First-principles data

Zr₃AlCN (P3̄m1, no. 164) was studied in r²SCAN, where its average DOS within approximately ±0.4 eV of the Fermi level equals 0.365 states/eV per atom.
Within optPBE-vdW, RhCu₂Sn (C2/m, no. 12) is found to have an average DOS within approximately ±0.4 eV of the Fermi level of 0.480 states/eV per atom.